Simulation summary

Compound & Symmetry & Case & Theory & Electron work function [eV] \\
\hline
CuZn & R-3m & (10-10) surface, 4.5 Å film & WC & 4.27 \\
monoclinic CoNiSi$_{4}$ & C2/m & (100)-oriented surface, 18.5 Å film & PBE & 4.89 \\